compound; space group; case; theory; remark; calculated band gap Eg [eV]
Ge2 Si2 Ti3 Zr1; No. 6; biaxial ε∥ = -0.5%, (001) plane; revPBE; -; 0.00
Bi1 F8 Ta1; No. 65; external pressure of 1.5 GPa; PBE0@PBE; -; 5.70
Mg1 O3 Sn1 Zn1; No. 99; -; rev-vdW-DF2; -; 0.26
Ge1 Si13; No. 8; biaxial ε∥ = -3%, (001) plane; HSE06@PBE; -; 0.73
Mo1 Nb1 O8 V2; No. 65; -; PBEsol; -; 0.00
Fe1 Ni1 S4; No. 10; -; PBE; -; 0.00
Se1 Sn1 Te1; No. 186; -; PBEsol; -; 0.00
C1 O8 Si2 Sn1; No. 5; biaxial ε∥ = -0.75%, (001) plane; PBEsol0; -; 5.43
Mg14 Na1 Ta1; No. 187; -; WC; -; 0.00
B1 C1 Ga1 O1; -; 2D sheet; PBEsol; -; 1.35
FePd; Pm-3m; -; SCAN; not the ground state; 0.00
In1 Te1; -; 2D sheet; HSE06@PBE; -; 1.65